Computed values

Q: What does PBEsol + harmonic transition-state theory on rescaled r²SCAN geometries and vibrations give for interstitial oxygen diffusion in tungsten monocarbide (P-6m2) (in the direction of most rapid transport, [001]) (remark: not checked against measurements; a lower path may have been missed; most of the impurity would be trapped at vacancies, so a measured diffusivity would be lower)?
A: The log₁₀ D (D in m²/s) at 100 °C is -42.9, the log₁₀ D (D in m²/s) at 400 °C is -26.2, the log₁₀ D (D in m²/s) at 800 °C is -18.4, the activation energy for diffusion from the Arrhenius slope at 400 °C is 2.78 eV and the log₁₀ of the diffusivity prefactor in m²/s at 400 °C is -5.3.

Q: What does r²SCAN+rVV10 give for the reaction SiH2(g) → SiH2* (addition to dangling bonds; one Si atom bonds to the bare site) at a bare C atom at a step's edge on otherwise hydrogen-terminated 4H-SiC(0001) surface with steps one bilayer high (C-H at a neighbouring site, 2.62 nm² periodic surface cell) (remark: this method missed its lab check on barriers; no saddle was found)?
A: The activation energy relative to the initial point of the path is 0.00 eV.

Q: What does r²SCAN+rVV10 give for a C atom (in C3H9Si; bonded to 3 H and Si; one of 3 alike) of reacted SiMe3(OMe) (split into C3H9Si (on O) and CH3O (on Hf)) on OH-terminated m-HfO2(-111) (terminal OH: 2.3 nm⁻², bridging OH: 2.3 nm⁻²) (coverage 0.76 × 10¹⁴ cm⁻²) (remark: other products may be lower)?
A: The d_C-H is 1.09 Å, the d_C-Si is 1.86 Å and the Δz above the uppermost heavy atom of the adsorbate-free surface is 1.8 Å.

Q: What does r²SCAN+rVV10 give for the reaction O-[C3H9Si]* + Hf(NMe2)4 → O-Hf(NMe2)3* + [C3H9Si]NMe2 (Hf(NMe2)4 = tetrakis(dimethylamido)hafnium) at a full inhibitor layer of (dimethylamino)trimethylsilane (bound by SiMe3(NMe2) + H* → SiC3H9* + C2H7N; 2.0 per nm²), less one molecule per cell, on β-Si3N4(0001) with 6.0 OH and 6.0 NH per nm² (1.50 nm² cell) (remark: not checked against measurements; the separated products may be too high; the slab has a lower form)?
A: The ΔE, separated reactants → separated products is -0.65 eV.

Task: estimate the TASK result for an O vacancy–N complex near the amorphous Al2O3/bixbyite In2O3(001) interface (d_int = 0.1 Å (in a-Al2O3, from interface #1)) (remark: one site in one model; shallow levels aren't counted; includes a wider rearrangement of the stack).
Answer: stable charge state with the Fermi level at the valence band maximum of bixbyite In2O3 3 e and lowest-energy charge state when the Fermi level lies at the conduction band edge of bixbyite In2O3 -1 e

Q: What does HSE06 ΔSCF on r²SCAN+rVV10 geometries give for a surface C atom (bonded to 3 H, and to Mo of the adsorbate; 1.0 Å below the adsorbate-free surface's top heavy atom) beside reacted MoF6 (split into CH3F5Mo (with CH3 from the slab, with no bond to the surface) and F (on Si)) on amorphous SiO2 with 2.1 OSiMe3 and 2.1 OH per nm² (coverage 0.69 × 10¹⁴ cm⁻²) (remark: its lab check passed, but had no case like this; one small patch, and a learned potential made the glass; the surface is metastable, as it has a lower form; other products may be lower)?
A: The C 1s core-electron binding energy (CEBE) from the adsorbate-free substrate's vacuum level on a scale anchored to one measured line is 289.56 eV.

Task: estimate the scalar-relativistic r²SCAN result for an isolated pair of neutral Be and Sb atoms (lowest electronic state found).
Answer: energy of the next electron configuration found above the lowest at 0.6 Å separation 0.39 eV, energy of the next electron configuration found above the lowest at 0.7 Å separation 0.14 eV, energy of the next electron configuration found above the lowest at 0.8 Å separation 0.74 eV, energy of the next electron configuration found above the lowest at 1.2 Å separation 0.93 eV, energy of the next electron configuration found above the lowest at 1.3 Å separation 0.55 eV and energy of the next electron configuration found above the lowest at 1.4 Å separation 0.13 eV

Q: What does r²SCAN+rVV10 give for the reaction Si-O + H2O → Si-OH + H-O of one molecule with one Si-O bond in amorphous Hf2Si2O5N2 (at one 1.59 Å bond picked as typical, with the attacked Si bonded to 4 O, and the leaving O to 1 Si and 1 Hf at an angle of 129° to the bond) (remark: this method missed its lab check on reaction energies; a learned potential made the glass; other bonds change too; the search is unsure in glasses with a metal; the attacked bond doesn't fully break)?
A: The energy change on reaction, starting from the free gas and the gas-free glass (negative when favoured) is 0.08 eV.

Q: What does r²SCAN with semicore states give for an In atom (bonded to 5 O at 2.10 to 2.19 Å) in amorphous In-Ga-Zn oxide (In:Ga:Zn = 3:2:1) (defect-free, quenched sample 2) (remark: such values missed their lab check, which had only other elements; a learned potential made the glass)?
A: The ¹¹⁵In C_Q is -205 MHz.

Task: estimate the PBEsol ΔSCF on r²SCAN+rVV10 geometries result for a C atom (bonded to 3 H and Al) of intact adsorbed AlMe2Cl on clean Rh(111) (coverage 1.01 × 10¹⁴ cm⁻²) (remark: its lab check passed, but had no case like this; partly dissociated, with a bond stretched by over 18%; at best metastable, as a reacted form is lower).
Answer: binding energy of the C 1s photoemission line (zero at the Fermi level, calibrated using one measured line) 283.03 eV

Q: What does r²SCAN+rVV10 give for a surface O atom (bonded to H and 3 Mg, and to Hf of the adsorbate; donating an H bond to Cl; 0.2 Å above the adsorbate-free surface's top heavy atom; one of 3 alike) beside intact adsorbed HfCl4 on (111) facet of MgO, hydroxylated to 13.1 bridging OH per nm² (coverage 1.09 × 10¹⁴ cm⁻²)?
A: The d_O-H is 0.97 Å, the shortest O–Mg bond length is 2.08 Å, the longest O–Mg bond length is 2.31 Å, the r(O_surf–Hf_ads) is 2.27 Å and the H···Cl hydrogen-bond length (as donor) is 2.21 Å.

Task: estimate the r²SCAN+rVV10//rev-vdW-DF2 result for H2 adsorbed on the Hf/N-terminated HfN(100) surface (remark: the same calculation in rev-vdW-DF2 missed its lab check on binding energies; the program warned about an electronic state).
Answer: ΔG of adsorption at 200 °C and a pressure of 10 Pa, harmonic adsorbate model 0.65 eV, ΔG of adsorption at 300 °C and a pressure of 10 Pa, harmonic adsorbate model 0.82 eV and ΔG of adsorption at 400 °C and a pressure of 10 Pa, harmonic adsorbate model 0.99 eV

Q: What does ωB97M-V//r²SCAN+rVV10 give for the reaction CoCp(CO)2 → Co(C5H5)(CO)* + CO (CoCp(CO)2 = dicarbonyl(cyclopentadienyl)cobalt) on amorphous Al2O3 with 7.2 OH per nm² (1.11 nm² cell) (remark: not checked against measurements; one patch of a glass that a learned potential made; the slab has a lower form)?
A: The reaction energy from the separated reactants to the adsorbed products is 0.12 eV, the ΔE, separated reactants → separated products is 0.27 eV and the E_des of the gaseous product is 0.15 eV.

Task: estimate the r2SCAN result for interstitial O in amorphous Ga2O3 (charge -2, as an oxide ion, with O bonded to Ga at 1.86 Å, Ga at 1.88 Å, Ga at 2.01 Å) (remark: a learned potential made the glass).
Answer: largest harmonic vibrational wavenumber with only the defect atoms free to move 703 cm^-1 and net Bader charge of that oxygen atom -1.33 e

Q: What does r2SCAN give for a single interstitial Ru atom in a-Ta2O5 (defect charge -1, energetically preferred site of each cell, arithmetic mean over cells) (remark: this method missed its lab check; a learned potential made the glass; charge or spin leaves the guest in some cells)?
A: The NN distance around Ru is 2.06 Å.

Task: estimate the PBEsol result for rock-salt MgO with 2 Be for Mg in 16 formula units (one quasi-random cell, (001) film clamped to the lattice of NbN, space group P1, pseudocubic axes a ≤ b, single domain at 0 K and fixed strain) (remark: not checked against measurements; r2SCAN+rVV10 misses the rise in permittivity seen in real (Be,Mg)O films).
Answer: cross-plane relative permittivity εr from the D–E chord between ±1 MV/cm 7.98, out-of-plane induced polarization at 1 MV/cm 0.62 μC cm⁻² and stored energy density at an out-of-plane field of 1 MV/cm 0.31 J/cm³

Task: estimate the B2GP-PLYP-D3(BJ)//ωB97X-D3(BJ) result for gas-phase negative ion formation via e⁻ + MoCl2(CO)2 → MoCl(CO)2⁻ + Cl (remark: not checked against measurements).
Answer: thermodynamic energy threshold E_thr at 0 K 1.37 eV

Task: estimate the r2SCAN result for Si at the coincidence interface of Ir(111) with N-terminated TiN(111) (one solute atom per 1.02 nm², matched at 16:13 surface cells, rotated by 13.9°, TiN strained by 0.8% and 0.8%) (remark: not checked against measurements; an idealized interface, with no sites tried inside the TiN).
Answer: segregation energy at the most stable site, relative to a substitutional site in bulk Ir (negative = favorable segregation) -1.42 eV

Q: What does transition-state theory on r²SCAN-D4//PBE0-D3(BJ) give for the gas-phase reaction GaMe2(OiPr) + H2O → GaMe(OH)(OiPr) + CH4 (remark: not checked against measurements; the barrier from the reactants' complex may be much higher)?
A: The log10 of the pseudo-first-order rate coefficient (s⁻¹) at 200 °C under 100 Pa of the co-reactant is -3.0, the log10 of the pseudo-first-order rate coefficient (s⁻¹) at 300 °C under 100 Pa of the co-reactant is -2.1 and the log10 of the pseudo-first-order rate coefficient (s⁻¹) at 400 °C under 100 Pa of the co-reactant is -1.5.

Q: What does RPBE//rev-vdW-DF2 give for the surface reaction Al(CH3CH(CH2)CH3)2Br(ads) → Al(CH3CH(CH2)CH3)2(ads) + Br(ads) on aluminum-terminated γ-TiAl(110)?
A: The activation energy from the adsorbed reactant is 0.10 eV and the saddle-point energy with respect to the gaseous reactant is -0.01 eV.

Q: What does LAK with a full core hole on r²SCAN geometries give for an O atom (neighbours Ga at 1.83 Å (which has 4 O), Zn at 1.99 Å (4 O), Zn at 2.08 Å (5 O), Ga at 2.21 Å (5 O)) in amorphous multicomponent oxide with In, Ga and Zn cations in a mole ratio of 1:3:6 (pristine structure from quench run 2, 1 eV line broadening, absolute energy scale set by the measured peak of ZnO) (remark: not checked against measurements; a learned potential made the glass)?
A: The O K-edge absorption intensity at the top of peak 1 of 3 (as a cross section) is 1.27 Mb, the cross section at the 2nd of 3 maxima in the O K-edge NEXAFS is 0.57 Mb and the O K-edge NEXAFS cross section at the 3rd of 3 maxima is 0.40 Mb.

Task: estimate the RPBE//rev-vdW-DF2 result for the process Mo(NH3)Br4(a) → Mo(HBr)(NH2)Br3(a) on a β-Mo2N(001) slab terminated by Mo/N (remark: this method puts whole depositions too far uphill).
Answer: reaction energy relative to isolated adsorbed species, without coadsorbate interactions 1.22 eV

Task: estimate the r²SCAN + T-matrix and Boltzmann transport result for O on P's site in zinc-blende InP (F-43m) (charge -1, no free-carrier scattering) (remark: this method missed its lab check on dopants that give free carriers; the defect's scattering is probably a little low).
Answer: defect concentration giving ΔκL/κL,0 = −10% at room temperature 4e+18 per cm³ and defect concentration giving ΔκL/κL,0 = −50% at room temperature 7e+19 per cm³

Q: What does r2SCAN give for a Zn atom (bonded to 4 O; 3.40 Å from the defect) at an O vacancy holding two H (charge +2; as one H on metal and a hydroxyl; the missing O was bonded to 2 Ga and 1 Zn; nearest metals Ga at 1.8 Å, Ga at 1.9 Å, Zn at 2.5 Å, Zn at 3.9 Å and Ga at 3.9 Å) in amorphous InGaZnO4 (a-InGaZnO4) (remark: such values missed their lab check; a learned potential made the glass)?
A: The ⁶⁷Zn NMR quadrupolar coupling parameter C_Q is 22.7 MHz and the asymmetry parameter η of the electric field gradient tensor is 0.16.